DFT results

formula  space group  theory  remark  E_form [eV atom⁻¹]
Y₂LaGaN  #123  r²SCAN+SOC  -  -1.04
HgGeCl₆  #148  r²SCAN+D3(BJ)  -  -0.83
Sc₂Ge₂S₇  #12  MACE-MPA-0 (machine-learned potential)  -  -0.86
MgGeN2  R3m  PET-OMat-S (machine-learned potential)  doubtful: it includes the strain energy of another functional's geometry  -0.42
Ga3Al2N4As  Cm  LDA  doubtful: it includes the strain energy of another functional's geometry  -0.88
ScIr₂AuB₂  #65  MS0  doubtful: it includes the strain energy of another functional's geometry  -0.34
IrRhCuSi  F-43m  HSE06  -  -0.60
Ga₆P₃SbAs₂  #8  HSE06  -  -0.41
CeOsSi₃  #107  optB86b-vdW  -  -0.63
Cu₂ZnGeSeSTe₂  #8  r²SCAN+D3(BJ)-ATM  -  -0.32
Ti₂WC₂Si  #187  LDA  -  -0.67
Cu₂GaScTe₄  #82  MACE-MPA-0 (machine-learned potential)  -  -0.45
CaRhGe₃  #107  BEEF-vdW  -  -0.50
InLaTe2  R3m  RPA@r²SCAN  -  -1.12
discandium carbide  #194  LDA  -  -0.45
BeZnSn₂As₄  #121  MACE-MPA-0 (machine-learned potential)  -  -0.18
NbVRh₂Pt₂Zn₂  #21  AM05  -  -0.51
SrPbLaTaO₆  #8  OFR2  -  -2.81
Sn₂Te₃  #164  LDA  -  -0.22
Y2ScCu3O6  C2/m  HSE06  -  -2.53
Ca₄Ta₂O₉  #176  optPBE-vdW  doubtful: it includes the strain energy of another functional's geometry  -3.30
LaLuS2F2  C2/m  r²SCAN+D4  doubtful: it includes the strain energy of another functional's geometry  -3.33
Y₃ScC₂Se₂  #156  LDA  doubtful: it includes the strain energy of another functional's geometry  -1.21
Al3B2As4Sb  R3m  MACE-MPA-0 (machine-learned potential)  -  0.03
TaPt₂S₂Se₄  #156  vdW-DF3-opt1  -  -0.57
CsSrCO₃F  #187  PBEsol  -  -2.49
ScCuRhSi₂  #119  PBEsol  -  -0.78
Hf3TiCN3  Pmmm  PBEsol  -  -1.74
WC-type molybdenum phosphide  -  MS2  -  -0.59
MgZnHg₄Se₄Te₂  #8  PBEsol  -  -0.40
GaBr2I  C2/m  LDA  -  -0.99
Ir₃Ga₂Al  #123  HSE06  -  -0.77